First-principles data

| Compound | Space group | System | Functional | Remark | Highest Γ-point phonon frequency [cm^-1] |
|---|---|---|---|---|---|
| Sc₃In₂Al₂N₇ | #166 | +2% equibiaxial strain in (0001), other strain components zero | PET-OMat-S (machine-learned potential) | without LO-TO splitting | 622 |
| BaYAgSe₃ | #63 | - | HSE06 | without LO-TO splitting | 192 |